First-principles data

formula, system, functional, remark, 0 K thermochemical threshold energy [eV]
dissociative attachment process e + AlH(PH3) → H + Al(PH3)⁻ in the gas phase, -, r2SCAN-D4//ωB97X-D3(BJ), not checked against measurements, 2.14
dissociative electron attachment to gas-phase CF3CN yielding F⁻ and CF2CN, parent molecule: trifluoroacetonitrile, PBE0-D3(BJ)//ωB97X-D3(BJ), not checked against measurements, 1.57
dissociative attachment process e + TeOF2 → F + TeOF⁻ in the gas phase, -, r2SCAN-D4//ωB97X-D3(BJ), not checked against measurements, 2.30
dissociative electron attachment to gas-phase CF2ClI yielding F⁻ and CFClI, -, B2GP-PLYP-D3(BJ)//ωB97X-D3(BJ), not checked against measurements, 1.34